formula, space group, system, functional, remark, theoretical bandgap [eV], measured
InAl3As2Sb2, R3m, at 1.5 GPa, r²SCAN, -, 0.93, -
GaZn₃ScO₆, "R3m, #160", -, r²SCAN, -, 2.14, -
SnCdNa₂STe₃, "Cm, #8", -, PBEsol, doubtful: the gap is so narrow that the bands may be crossed or inverted, 0.06, -
AgCu₃Tl₄S₄, "I4̄2m, #121", -, HSE06, -, 0.85, -
Cd₂Pb₂S₃Te, "Cm, #8", -, PBEsol, doubtful: this method may have relaxed the cell to another structure than the given one, 0.44, -
Na3AgBr3I, Cm, -, RS-DDH, -, 5.63, -
InN, F-43m, +2.4% uniaxial strain along [111], PBEsol0, -, 0.92, "unstrained InN (zincblende, F-43m): band gap = 0.61 eV (direct)"
WFr₂OCl₅, "I4mm, #107", +3% biaxial strain in the (001) plane, HSE12, -, 0.00, -
NaLaSrSSe₂, "Cmcm, #63", -, r2SCAN+D3(BJ)-ATM, -, 2.13, -
AgGa₅S₈, "F4̄3m, #216", on the lattice of Sc5AgS8, optB86b-vdW, -, 0.00, -
MnBaGe, "P4/nmm, #129", at 1 GPa, PBEsol, -, 0.00, -
ZnCoLu, "Imma, #74", -, PBEsol+U, -, 0.00, -
ordered Mg₀.₅Hg₀.₅Te, "P4̄m2, #115", -1% biaxial strain in the (001) plane, B3LYP+SOC, -, 1.24, -
CuAsN₂, "I4̄2d, #122", -, LDA, doubtful: the gap is so narrow that the bands may be crossed or inverted, 0.02, -
Si3GeS8, I-42m, -, HSE06+D3(BJ), -, 2.36, -
PbNa₂GeTe₃Se, "Cm, #8", -, TASK, -, 1.47, -